First-principles data

Task: estimate the r2SCAN result for cesium diuranate (C2/m, No. 12).
Answer: magnetic moment 0.00 μB per atom

Task: estimate the r2SCAN result for MnFeSb2 (P-3m1).
Answer: formation energy -0.04 eV per atom

Q: What does PBEsol give for Sb2V3 (R-3m, No. 166)?
A: The formation energy is -0.18 eV per atom.

Task: estimate the r2SCAN result for Co3FeS4 (P-42m, No. 111).
Answer: density 4.18 g/cm³, energy above competing phases 91 meV/atom, cohesive energy 4.26 eV/atom and states at Fermi level 0.18 per eV per atom

Task: estimate the r2SCAN+rVV10 result for Bi4Te3Se3 (Pmn21).
Answer: density 7.48 g/cm³, energy above competing phases 57 meV/atom and cohesive energy 2.89 eV/atom

Task: estimate the r2SCAN+U+rVV10 result for NiCl3 (P-1).
Answer: largest atomic moment 1.18 μB, magnetisation 0.00 T and lead of parallel spins over the best other order -9 meV per magnetic atom

Task: estimate the PBE result for SbTiZr (I4/mmm, No. 139).
Answer: bulk modulus 116 GPa

Task: estimate the HSE06 result for Al2MgSe4 (P3m1, No. 156).
Answer: calculated least direct gap 0.94 eV and density 3.92 g/cm³

Task: estimate the PBE result for Be2PrSi2 (I4/mmm, No. 139).
Answer: bulk modulus 94 GPa

Q: What does r2SCAN give for ordered K0.5Na0.5AgCO3 (Cm, No. 8)?
A: The energy above competing phases is 37 meV/atom.

Q: What does r2SCAN+D4 give for C5H2N3Cl (Pmm2, No. 25)?
A: The volume is 26.5 Å³ per atom.

Task: estimate the r2SCAN result for Cr3Fe2LiO8 (R-3m, No. 166).
Answer: volume 10.0 Å³ per atom

Q: What does r2SCAN give for GaTe2Ti4V (I4/mcm, No. 140)?
A: The bulk modulus is 121 GPa.

Task: estimate the r2SCAN result for Au2CaLiP2 (P-3m1, No. 164).
Answer: density 7.23 g/cm³, cohesive energy 3.59 eV/atom and states at Fermi level 0.18 per eV per atom

Task: estimate the r2SCAN+rVV10 result for Fe2Mn5S8 (Pm, No. 6).
Answer: volume 21.0 Å³ per atom

Q: What does r2SCAN give for Ge2LaMnRu (P4/nmm, No. 129)?
A: The magnetic moment is 0.00 μB per atom.

Task: estimate the r2SCAN result for Cs2O5PdTe (C2/m, No. 12).
Answer: bulk modulus 58 GPa

Q: What does PBE give for As2PtSr2Zn (Pmmn, No. 59)?
A: The volume is 24.3 Å³ per atom.

Task: estimate the r2SCAN result for CsFeH6K2 (I4/mmm, No. 139).
Answer: density 2.97 g/cm³, energy above competing phases 33 meV/atom and cohesive energy 2.28 eV/atom

Q: What does PBE give for La4N2O3 (Cmcm, No. 63)?
A: The formation energy is -2.40 eV per atom.

Task: estimate the PBE result for Mn2Na2S3 (P2_1/m, No. 11).
Answer: calculated least direct gap 1.12 eV

Task: estimate the r2SCAN+U result for Al3CoO6 (R3, No. 146).
Answer: density 4.60 g/cm³ and energy above competing phases 22 meV/atom

Q: What does r2SCAN+U+rVV10 give for AlCrF5 (Immm, No. 71)?
A: The calculated band gap is 1.53 eV.

Q: What does r2SCAN give for cadmium silicon arsenide (P-4m2, No. 115)?
A: The density is 5.02 g/cm³, the energy above competing phases is 98 meV/atom and the cohesive energy is 2.98 eV/atom.
Measurements on CdSiAs2 (chalcopyrite, I-42d) find a density of 5.12 g/cm³ (X-ray density, X-ray diffraction).